First-principles data

PBEsol with the coupling to phonons gives hexagonal Zr6RuPb2 [#189] an electronic specific heat coefficient γ of 53.44 mJ/(mol K²). PBEsol with the coupling to phonons gives cubic Zr4Ni4Pb3Bi [#215] an electronic specific heat coefficient γ of 9.30 mJ/(mol K²). PBEsol with the coupling to phonons gives tetragonal SrRu2B2 [#139] an electronic specific heat coefficient γ of 7.22 mJ/(mol K²). PBEsol with the coupling to phonons predicts that tetragonal Ir2GaGe3 [#115] has an electronic specific heat coefficient γ of 20.49 mJ/(mol K²). PBEsol with the coupling to phonons predicts that cubic HfZrTc4 [#216] has an electronic specific heat coefficient γ of 37.98 mJ/(mol K²). PBEsol with the coupling to phonons predicts that orthorhombic Ba2Bi3 [#71] has an electronic specific heat coefficient γ of 11.02 mJ/(mol K²). PBEsol with the coupling to phonons gives cubic CdPo [#225] an electronic specific heat coefficient γ of 6.35 mJ/(mol K²). PBEsol with the coupling to phonons gives cubic MgAl2 [#227] an electronic specific heat coefficient γ of 3.91 mJ/(mol K²).